- CaSnGeO5 [C2/c]: r²SCAN formation energy from the elements -2.30 eV/atom
- Cu2InGaTeS3 [No. 1]: r²SCAN formation energy from the elements -0.56 eV/atom
- Sc5Se5S2 [No. 12]: phonons alone in r2SCAN, at 300 K electron MFP at room temperature (r²SCAN, incl. SOC correction if any) 6.1 nm, phonon contribution to the electrical resistivity at room temperature 98.22 μΩ·cm
- AgGaAl4S8 [F-43m], temperature: 300: r²SCAN maximum directional lattice thermal conductivity at room temperature from the Boltzmann transport equation with r2SCAN 3.04 W/(m K), κL (avg., isotopically pure, 300 K, r2SCAN-BTE) 3.06 W/(m K), four-phonon (4ph) share of scattering among the phonons responsible for heat transport at room temperature from the Peierls–Boltzmann equation in r2SCAN 6.2 %, mean free path above which phonons carry half of the heat at room temperature (Boltzmann transport, r²SCAN) 35.0 nm, lattice thermal conductivity along the a axis at room temperature from the Boltzmann transport equation with r2SCAN 3.04 W/(m K), component of the lattice thermal conductivity tensor along b at room temperature (DFT-r2SCAN, BTE) 3.04 W/(m K)
- Na2Mg2O3 [No. 14], temperature: 300: r²SCAN maximum directional lattice thermal conductivity at room temperature from the Boltzmann transport equation with r2SCAN 3.51 W/(m K), κL (avg., isotopically pure, 300 K, r2SCAN-BTE) 2.56 W/(m K), four-phonon (4ph) share of scattering among the phonons responsible for heat transport at room temperature from the Peierls–Boltzmann equation in r2SCAN 24.8 %, mean free path above which phonons carry half of the heat at room temperature (Boltzmann transport, r²SCAN) 1.6 nm, lattice thermal conductivity along the a axis at room temperature from the Boltzmann transport equation with r2SCAN 3.48 W/(m K), component of the lattice thermal conductivity tensor along b at room temperature (DFT-r2SCAN, BTE) 1.98 W/(m K)
- Pd4Ge [No. 2]: r2SCAN, with independent particles film extinction coefficient at 365 nm 2.36, film refractive index at 365 nm 1.93
- CuBe2GaTe4 [I-42m]: r²SCAN maximum directional lattice thermal conductivity at room temperature from the Boltzmann transport equation with r2SCAN 20.95 W/(m K)
- BaGe2O5 [No. 64]: AMSET without the carriers' screening of phonons (r2SCAN's bands fitted to HSE06's, with spin-orbit coupling) Fröhlich scattering fraction for holes in the impurity-free crystal at 600 K 96 %, thermoelectric power factor (PF) anisotropy ratio, best/worst axis, with hole doping optimized for the best axis (AMSET, T = 600 K) 175.6, peak thermoelectric power factor (PF) for holes along the most favorable axis calculated with AMSET at 600 K 2.8 μW/(cm K²), AMSET-predicted p-type electrical conductivity at a carrier density of 10¹⁹ cm⁻³ and T = 600 K 1 S/cm, μh (p = 10¹⁹ cm⁻³, 600 K, AMSET) 1 cm2/V·s
- CsPb3Bi [I4mm]: r2SCAN+rVV10 V/N 38.9 Å³/atom
- BaMg2P2 [No. 164]: PBEsol, with HSE06's band energies weighted electron mobility μ(m*_DOS/me)^(3/2) 110 cm2/V·s, weighted hole mobility μ(m*_DOS/me)^(3/2) 43 cm2/V·s, μp in the basal plane of a uniaxial (tetragonal, trigonal or hexagonal) crystal 48 cm2/V·s, μe ∥ c in a uniaxial crystal 35 cm2/V·s, ambipolar charge-carrier mobility (μ_amb) 56 cm2/V·s
- SrCu3Se3 [No. 148]: r2SCAN+rVV10 modulus of rigidity 21 GPa, Young's modulus 56 GPa
- Zn2SiTe4 [I-42m]: r2SCAN+rVV10 lattice thermal conductivity along the a axis at room temperature from the Boltzmann transport equation with r2SCAN 4.73 W/(m K), component of the lattice thermal conductivity tensor along b at room temperature (DFT-r2SCAN, BTE) 4.73 W/(m K), lattice thermal conductivity along [001] at room temperature obtained by solving the BTE with r2SCAN force constants 6.83 W/(m K), mean free path above which phonons carry half of the heat at room temperature (Boltzmann transport, r²SCAN) 104.8 nm, κL (avg., isotopically pure, 300 K, r2SCAN-BTE) 5.55 W/(m K), four-phonon (4ph) share of scattering among the phonons responsible for heat transport at room temperature from the Peierls–Boltzmann equation in r2SCAN 9.0 %
- CuZn3InS5 [P1], temperature: 300: HSE06 lattice contribution to the thermal conductivity at room temperature, maximum over all directions (Boltzmann transport, HSE06) 12.57 W/(m K), isotopically pure mean κL at room temperature (HSE06, BTE) 11.62 W/(m K), 4ph share of the total scattering rate of heat-carrying phonons at room temperature (HSE06 phonon BTE) 15.2 %, mean free path above which phonons carry half of the heat at room temperature (Boltzmann transport, HSE06) 282.6 nm, lattice thermal conductivity κa at room temperature (Boltzmann transport, HSE06 hybrid functional) 12.50 W/(m K), κ_lat along the b axis at room temperature from the phonon Boltzmann equation in HSE06 11.18 W/(m K)
- Ca2VN3 [No. 15]: HSE06 calculated bandgap 2.75 eV
- Co3Ni7 (11-2) surface [No. 12]: r²SCAN vacuum work function 4.95 eV
- HfMnGe (11-20) surface [No. 189]: r²SCAN surface energy γ 2.08 J/m²
- LuCu4In [F-43m], (311) surface: r²SCAN surface energy γ 1.63 J/m²
- PrPdGa [No. 62]: Meep, on r2SCAN image contrast of the mask's dense lines 94.6 %, mask ΔBF between two pitches 10.5 nm
- quaternary Heusler VFeCoAl [F-43m]: r²SCAN density ρ 6.80 g cm⁻³, decomposition energy (negative if stable) 11 meV atom⁻¹, cohesive energy of the solid 4.75 eV/atom, DOS at the Fermi level 0.35 per eV per atom
- La2Hf2O7 pyrochlore (331) surface: r²SCAN surface energy γ 1.32 J/m²
- AgMgInTe3 [No. 8]: HSE06 calculated bandgap 1.20 eV
- Zr4NiP [P4/mcc]: r²SCAN density ρ 6.78 g cm⁻³, decomposition energy (negative if stable) 84 meV atom⁻¹, cohesive energy of the solid 5.83 eV/atom, DOS at the Fermi level 0.84 per eV per atom
- RaGeO3 [No. 166]: Boltzmann equation in r2SCAN Wigner coherence term as a fraction of the total lattice thermal conductivity at room temperature (r2SCAN, Boltzmann transport) 8.22 %, r2SCAN anisotropy ratio (max/min) of the lattice thermal conductivity κL at room temperature 1.17, lowest directional κL at room temperature (r2SCAN) 4.08 W/(m K), r2SCAN average phonon linewidth-to-frequency ratio at room temperature 3.1 %, κl,avg (300 K, phonon BTE, r2SCAN) 4.31 W/(m K)
- CoMnO3 [No. 148]: r²SCAN maximum local magnetic moment 2.47 μB, magnetization 0.00 T, energetic preference for ferromagnetism over the lowest-lying alternative ordering -110 meV per magnetic atom; vs experiment: saturation magnetisation 0.161 T (ilmenite, 298 K)
- SrMo2O4(PO4)2 [No. 14]: r²SCAN magnetic moment 0.00 μB per atom
- MgZn2S3 [No. 36]: r²SCAN B0 71 GPa
- Fe3ZnC [R-3m]: r²SCAN V/N 11.3 Å³/atom
- NiAsO3 [P21/c]: r2SCAN+U modulus of rigidity 32 GPa, Young's modulus 85 GPa
- tetragonal spinel CoMn2O4: r2SCAN+U, with HSE06's ε∞ ω_max(Γ) with LO–TO splitting 721 cm^-1, polar coupling factor 1/ε(∞) − 1/ε(0) 0.114
- Ta2Si [I4/mcm]: Eliashberg theory (on r2SCAN's linear response, with PBEsol's spin-orbit correction) Sommerfeld constant from r2SCAN with any spin-orbit coupling correction included 3.03 mJ/(mol K²), r2SCAN superconducting critical temperature from the anisotropic Eliashberg equations with any spin–orbit coupling (SOC) correction applied 0.0 K, electron-phonon coupling parameter λel-ph 0.27, isotropic Eliashberg Tc 0.0 K, r2SCAN λ⟨ω²⟩ with spin-orbit correction where applied 110 meV², logarithmic average phonon frequency ω_log in r2SCAN, including any spin-orbit correction 16.0 meV
- U2Co3Si (21-30) surface [No. 194]: r²SCAN vacuum work function 3.62 eV
- CdInPS [R3m]: AMSET without the carriers' screening of phonons (r2SCAN's bands fitted to HSE06's, with spin-orbit coupling) μe (AMSET, 900 K) 116 cm2/V·s, maximum n-type power factor at 900 K (AMSET) 6.1 μW/(cm K²), AMSET thermopower at n = 10¹⁹ cm⁻³ and T = 900 K -197 uV/K, maximum n-type thermoelectric figure of merit at 900 K for an assumed κL 0.41, AMSET-calculated n-type mobility at 900 K along the axis with the second-highest mobility 116 cm2/V·s, polar optical phonon scattering rate of electrons in the pure crystal at 900 K 88.8 per ps